the reaction RuCl(CO)2* → RuCl(CO)* + CO* on Al/Ru-terminated RuAl(110)
functional: rev-vdW-DF2
d(Ru–C) at the transition state for the bond being cleaved: 2.32 Å
TS imaginary mode frequency with a frozen slab (absolute value): 174 cm⁻¹
q_ads(TS), net Bader charge: -1.91 e
ΔZPE‡ (forward): -0.01 eV

reaction Ru(Me-amd)2(CO)2* → Ru(Me-amd)2(CO)* + CO* on Ru(0001) precovered with 5.7 NH per nm², 1.59 nm² cell, Me-amd: N,N'-dimethylacetamidinate
functional: rev-vdW-DF2
d(Ru–C) at the transition state for the bond being cleaved: 2.61 Å
TS imaginary mode frequency with a frozen slab (absolute value): 218 cm⁻¹
q_ads(TS), net Bader charge: -1.22 e
ΔZPE‡ (forward): -0.04 eV